Computed values

Formula  Space group  Theory  Result
SrZn$_5$  P6/mmm, #191  DFT-r2SCAN  bulk modulus K 65 GPa
Sr$_2$Cu$_2$CoO$_2$S$_2$  I4/mmm, #139  DFT-r2SCAN  ⟨q$_{Bader}$⟩(Sr) 1.54 e; ⟨q$_{Bader}$⟩(Cu) 0.42 e; ⟨q$_{Bader}$⟩(Co) 1.18 e; ⟨q$_{Bader}$⟩(O) -1.38 e; ⟨q$_{Bader}$⟩(S) -1.18 e
Ba$_6$PdPtAu$_2$  R3, #146  DFT-r2SCAN  elastic constant C$_{15}$ 0.1 GPa
V$_6$ZnGa  Amm2, #38  DFT-r2SCAN  ⟨q$_{Bader}$⟩(V) 0.35 e; ⟨q$_{Bader}$⟩(Zn) -0.94 e; ⟨q$_{Bader}$⟩(Ga) -1.14 e
C$_{12}$H$_9$BrN$_2$  P$\bar{1}$, #2  DFT-HSE06  calculated bandgap 3.0 eV
TlHg2InCl4  P1  r²SCAN+rVV10  electron effective mass at 7° from the normal to the ab plane 0.59 m_e; electron effective mass in a direction tilted 3 degrees from the a axis 0.95 m_e; effective electron mass along a direction 9° from [010] 2.8 m_e
Sr$_2$SnSe$_2$S$_2$  P2$_1$/m, #11  r²SCAN+rVV10  E$_f$ -1.6 eV per atom
Na$_3$Cr$_2$TiS$_6$  C2/m, #12  DFT-r2SCAN  m$_e$* (DOS) 6.9 m_e; effective density of states at the conduction band edge at 300 K 4.6e+20 cm⁻³; spacing of the two lowest conduction bands in the spin channel of the CBM 0.00 eV; effective hole mass 7.7 m_e; hole density-of-states effective mass 14 m_e; effective density of states for holes at T = 300 K 1.3e+21 cm⁻³